{"formula": "AlBaH4I", "sg": "C2/m, monoclinic", "xc": "r²SCAN shifted to the HSE06 gap", "refractive index at 589 nm (at 17° from a)": 1.92, "refractive index at 589 nm (along b)": 1.93, "refractive index at 589 nm (at 18° from c)": 1.94}
{"formula": "AgPdZr4", "sg": "P4/mmm, tetragonal", "xc": "DFT-r2SCAN", "states at the Fermi level [per eV per atom]": 0.46}
{"formula": "LaRhIrSnP", "sg": "P4/nmm", "xc": "DFT-r2SCAN", "mean interband ε2 from 800 to 2500 nm": 24}
{"formula": "BrErI2", "sg": "C2/m, monoclinic", "xc": "DFT-HSE06", "remark": "4f levels left out", "computed band gap [eV]": 3.74}
{"formula": "Ca2AgGa4Al3", "sg": "P-4m2", "xc": "DFT-r2SCAN", "interband ε2 (0.5 eV)": 24, "interband ε2 (0.75 eV)": 29, "interband ε2 (1 eV)": 26, "interband ε2 (1.25 eV)": 27, "interband ε2 (1.5 eV)": 32, "interband ε2 (2 eV)": 21}
{"formula": "C38H34Br2P2Pd", "sg": "P-1, triclinic", "xc": "r²SCAN+rVV10", "mean Bader basin volume (Pd) [Å³]": 22.6, "mean Bader basin volume (C) [Å³]": 11.3, "mean Bader basin volume (P) [Å³]": 10.4, "mean Bader basin volume (H) [Å³]": 6.6, "mean Bader basin volume (Br) [Å³]": 37.4}
{"formula": "ordered Rb1.5K0.5MgCl4", "sg": "P-3m1, trigonal", "xc": "r²SCAN+rVV10", "nearest neighbours (Mg–Cl) [Å]": 2.27, "nearest neighbours (K–Cl) [Å]": 2.91, "nearest neighbours (Rb–Cl) [Å]": 3.09}
{"formula": "O3Sn2", "sg": "C2/m, monoclinic", "xc": "r²SCAN+rVV10", "elastic constant (C44) [GPa]": 46.7, "elastic constant (C55) [GPa]": 31.8, "elastic constant (C66) [GPa]": 32.6, "elastic constant (C15) [GPa]": 15.7, "elastic constant (C25) [GPa]": 27.3, "elastic constant (C35) [GPa]": 17.1}
{"formula": "Np2Si4Tc3", "sg": "P21/c, monoclinic", "xc": "DFT-r2SCAN", "bulk modulus [GPa]": 147}
{"formula": "BaCo3La2O9", "sg": "P-3, trigonal", "xc": "r²SCAN+U", "volume [Å³/atom]": 11.6}
{"formula": "AsK2", "sg": "R-3m, rhombohedral", "xc": "r²SCAN+rVV10 shifted to the HSE06 gap", "refractive index at long wavelengths": 2.57, "electronic permittivity": 6.63, "refractive index at 589 nm": 2.65, "birefringence at long wavelengths": 0.216, "birefringence at 589 nm": 1.136, "onset of direct absorption at 1 per μm [eV]": 0.68}
{"formula": "clinopyroxene Ge2NaO6V", "xc": "r²SCAN+U", "elastic constant (C11) [GPa]": 200, "elastic constant (C12) [GPa]": 74.7, "elastic constant (C13) [GPa]": 51.7, "elastic constant (C22) [GPa]": 166, "elastic constant (C23) [GPa]": 56.1, "elastic constant (C33) [GPa]": 216}
{"formula": "Al8Au4GaLa", "sg": "I4/mmm, tetragonal", "xc": "DFT-r2SCAN", "volume [Å³/atom]": 18.9}
{"formula": "EuYAgTe3", "sg": "Cmcm", "xc": "r²SCAN+U", "mean spins with what they induce (Eu) [μB]": 6.97}
{"formula": "MoO12P3TiZn", "sg": "R3c, rhombohedral", "xc": "r²SCAN+U", "mean Bader basin volume (Zn) [Å³]": 10.3, "mean Bader basin volume (Ti) [Å³]": 7.1, "mean Bader basin volume (Mo) [Å³]": 12.1, "mean Bader basin volume (P) [Å³]": 2.8, "mean Bader basin volume (O) [Å³]": 15.3}
{"formula": "MnN2Na2", "sg": "Ibam, orthorhombic", "xc": "DFT-r2SCAN", "field gradient Vzz (Na) [×10²¹ V/m²]": 1.85, "field gradient's asymmetry (Na)": 0.64, "quadrupole coupling size (Na) [MHz]": 4.65, "highest NQR line (Na) [MHz]": 2.48, "field gradient Vzz (Mn) [×10²¹ V/m²]": -1.59, "field gradient's asymmetry (Mn)": 0.62}